DFT results

According to r²SCAN on r²SCAN+rVV10 geometries, a surface Mo atom (bonded to 2 O and 10 Mo, and to O of the adsorbate; 1.1 Å below the adsorbate-free surface's top heavy atom) beside intact adsorbed tBuCOOH on Mo(110), with half a layer of O in threefold hollows (2×1) (coverage 0.89 per nm²) has a Bader charge of Mo (ground state) of 0.74 e and a Bader charge of Mo (with the core hole, counting its charge) of 0.28 e.